Computed values

Task: estimate the LAK result for CsCl-type ScCu (remark: not checked against measurements).
Answer: ρ₀λ figure of merit in the constant-mean-free-path approximation 8.87 ×10⁻¹⁶ Ω m²

Task: estimate the transition-state theory on rev-vdW-DF2//r²SCAN+rVV10 result for the reaction O-MoCl2(OH)2* + H2O → O-MoCl(OH)3* + HCl (co-reactant's ligand exchange; following O-H* + MoCl5 → O-MoCl4* + HCl and then O-MoCl4* + H2O → O-MoCl3(OH)* + HCl and then O-MoCl3(OH)* + H2O → O-MoCl2(OH)2* + HCl; the grafted Mo is bonded to one O of the surface) on low-cristobalite SiO2(101) with 4.9 single silanol groups per square nanometre (1.63 nm² cell) (remark: r2SCAN+rVV10 missed its lab check on barriers; a lower path may exist; other bonds change too; the products lie above the transition state).
Answer: log10 k (s⁻¹) for barrier crossing from the adsorbed state, 300 °C 7.2 and log10 k (s⁻¹) for barrier crossing from the adsorbed state, 400 °C 8.0

Task: estimate the rev-vdW-DF2 result for the (10-13) surface of VSi2 (space group P6222) (outer planes as cut: Si2/V/Si2/Si at depths of 0.0/0.3/0.6/0.9 Å) (remark: not checked against measurements).
Answer: electron work function 4.59 eV
In experiments on VSi2 (P6222), the work function is 3.2 eV (298 K).

Q: What does LAK give for Y5Ir3 (space group P63/mcm) (r2SCAN structure) (remark: the structure isn't fully relaxed)?
A: The average carrier speed at the Fermi level is 3.02 ×10⁵ m/s.

Q: What does B2GP-PLYP-D3(BJ)//ωB97X-D3(BJ) give for the dipolar dissociation (DD) channel e⁻ + V(OH)4 → [OH]⁻ + [V(OH)3]⁺ + e⁻ (gas phase) (remark: not checked against measurements)?
A: The thermodynamic threshold energy at 0 K is 9.65 eV.

Q: What does HSE06 on r²SCAN geometries give for a Zn atom (bonded to 4 O at 1.92 to 2.25 Å) in low-density a-InGaZnO4 (ρ = 5.53 g/cm³) (defect-free, quenched sample 6) (remark: such values missed their lab check; a learned potential made the glass)?
A: The ⁶⁷Zn quadrupolar coupling constant C_Q is 29.8 MHz.

Q: What does scalar-relativistic MP2 give for an isolated neutral N–K atom pair (lowest electronic state found, relative to the separate atoms) (remark: not checked against measurements)?
A: The interaction energy ΔE_int at 1.4 Å is 4.593 eV, the interaction energy ΔE_int at 1.5 Å is 3.402 eV, the interaction energy ΔE_int at 1.6 Å is 2.589 eV, the interaction energy ΔE_int at 1.8 Å is 1.010 eV, the interaction energy ΔE_int at 2 Å is -0.169 eV and the interaction energy ΔE_int at 2.2 Å is -0.610 eV.

Task: estimate the DLPNO-CCSD(T)/CBS//B3LYP-D4 plus ωB97M-V/SMD solvation result for B–O hydrolysis by H2O(l) in borosilicate glass modeled as the B(OH)F–OSi(OH)3 cluster (3 further explicit waters, in pure water, associative path) (remark: this method missed its lab check).
Answer: relative Gibbs energy of the post-reaction complex (25 °C, separated reactants as zero) 12.1 kJ mol⁻¹

Task: estimate the r²SCAN-D4/SMD//B3LYP-D4 result for SiF3–OSi(OH)3 + H2O (aqueous Si–O cleavage assisted by H2SO4, SiO2 cluster model) (3 further explicit waters, etchant at 1 mol/L, its parts already together, associative path) (remark: this method missed its lab check; the vibrations don't confirm a saddle).
Answer: ΔG_TS4 relative to the sum of the isolated reactants (Si-O scission, T = 25 °C) 39.5 kJ mol⁻¹

Q: What does LAK give for TiRuSi (space group Pnma) (r2SCAN structure, axes b < a < c)?
A: The product of bulk resistivity and electron mean free path for current along a, with constant mean free path is 96.6 ×10⁻¹⁶ Ω m², the ρ₀λ product along b (constant mean free path approximation) is 64.9 ×10⁻¹⁶ Ω m², the c-axis ρ₀λ figure of merit in the constant-mean-free-path approximation is 59.5 ×10⁻¹⁶ Ω m² and the product of bulk resistivity and electron mean free path ρ0λ (constant λ, conductivity averaged over directions) is 70.5 ×10⁻¹⁶ Ω m².

Q: What does LDA give for antipolar orthorhombic Pbca Hf0.25Zr0.75O2 with an uncompensated oxygen-vacancy concentration of 3.12% of O sites (stress-free, one quasi-random Zr24Hf8O62 cell) (remark: not checked against measurements)?
A: The total energy relative to the ferroelectric orthorhombic phase (Pca21) is -17.1 meV per formula unit.

Task: estimate the transition-state theory on optB88-vdW//r²SCAN+rVV10 result for MoCl5 adsorbed on a full inhibitor layer of acetone (bound by acetone → C3H5O* + ½ H2; 4.6 per nm²), less one molecule per cell, on bare Mo(110) (1.54 nm² cell, gas at 10 Pa) (remark: not checked against measurements; the inhibitors move aside, over an unknown barrier; with estimated vibrations).
Answer: log10(equilibrium coverage) of the molecularly adsorbed species at 400 °C, as a fraction of sites and with reactions neglected 0.0

Task: estimate the ωB97M-V//PBE0-D3(BJ) result for gaseous BCl2.
Answer: ground-state spin multiplicity 2

Task: estimate the PBEsol result for the Σ13(320)[001] symmetric tilt GB in fcc Au (remark: the same calculation in r2SCAN missed its lab check).
Answer: grain-boundary energy, γGB 0.491 J/m^2

Q: What does r2SCAN give for B on Si's site next to a vacancy of C in 4H-SiC (space group P63mc) (on the hexagonal site of C and the quasi-cubic site of Si, net spin 1 μB at charge 0 and 0 μB at charge -1) (remark: such barriers missed their lab check, and real ones can be far lower)?
A: The classical barrier for electron capture at charge state 0 (configuration-coordinate diagram) is 0.00 eV, the Marcus barrier for electron capture in charge state 0 is 0.01 eV and the Marcus activation energy for hole capture by the defect in charge state -1 is 2.10 eV.

Task: estimate the B3LYP-D4/C-PCM with no outer waters result for C2H4O2S(aq) (singlet, protonated at carboxyl O and thiol S; ligand, in any protonation state: thioglycolate).
Answer: length of the O–H bond to the most positive H atom 0.977 Å and ZPE 159.8 kJ mol⁻¹